| Formula | Symmetry | Case | Functional | Result |
|---|---|---|---|---|
| Hf3SnO8 (hafnium tin oxide) | P2, no. 3 | Mössbauer signal from 119Sn nuclei | r2SCAN meta-GGA | isomer shift against CaSnO3 or SnO2 (Sn) 0.06 mm/s; quadrupole splitting (Sn) -0.31 mm/s; field gradient Vzz (Sn) 3.62 ×10²¹ V/m²; field gradient's asymmetry (Sn) 0.38 |
| CuZn2MnSe4 | I-42m | - | r2SCAN meta-GGA | states at the Fermi level per eV per atom of its element (Cu 3d) 0.68; states at the Fermi level per eV per atom of its element (Zn 3d) 0.013; states at the Fermi level per eV per atom of its element (Mn 3d) 0.27; states at the Fermi level per eV per atom of its element (Se 4p) 0.42 |
| (C12H10O4N2)Cl2 | C2 | - | r2SCAN+rVV10 | hole mass (at 4° from the normal to the bc plane) 4.6 m_e; hole mass (along b) 14 m_e; hole mass (at 4° from c) 23 m_e |
| Rb5GaAs2 | R-3m | - | r2SCAN+rVV10 | unscreened plasma energy of free electrons 2.17 eV; lowest plasmon 1.48 eV; width of clear window above plasmon 0.93 eV; sunlight absorbed by an opaque piece 71 %; daylight through a 10 nm film 89 %; width of hyperbolic range 0.29 eV |
| Cr2S3 (chromium(III) sulfide) | R-3c, no. 167 | - | r2SCAN meta-GGA | electrons per atom (filled shells, Cr 3d) 4.7; band centre from the valence band top (filled shells, Cr 3d) -2.51 eV; electrons per atom (filled shells, S 3p) 4.7; band centre from the valence band top (filled shells, S 3p) -3.33 eV |
| intermetallic CaRh2Al3 | Cmcm, no. 63 | - | r2SCAN meta-GGA | mean Bader charge (Ca) 1.39 e; mean Bader charge (Rh) -2.85 e; mean Bader charge (Al) 1.44 e |
| ScCrF6 (scandium chromium fluoride) | Fm-3m, no. 225 | - | r2SCAN+U | mean electron effective mass 1.60 electron masses |
| CaAgMgF6 | P42nm | - | HSE06 hybrid DFT | sizes of the largest moments within atomic spheres (Ag) 0.65 μB |